Calculated properties

compound & space group & system & theory & remark & result \\
\hline
Hf2Rh6C & Fm-3m & neutral O interstitial, 36-atom cell, from the pure elements & mBEEF & doubtful: it includes the strain energy of another functional's geometry & formation energy 0.25 eV \\
(010)-oriented monoclinic K₂PbSSe surface & P2₁/m & 6.5 Å film & MVS & - & computed bandgap 3.02 eV \\
tetragonal TiTaMoAl & P4mm & - & DFT-PBEsol & - & DOS near EF (about ±0.4 eV) 0.561 states/eV per atom \\
(100)-oriented tetragonal BaCoNiP₂ surface & I4̄m2 & 7.6 Å film & DFT-PBEsol & - & computed bandgap 0.00 eV \\